Computed values

BaMgIn3 in I-4m2 was studied in WC, where its D(E) averaged from about 0.2 eV below to about 0.2 eV above E_F equals 0.339 states/eV per atom.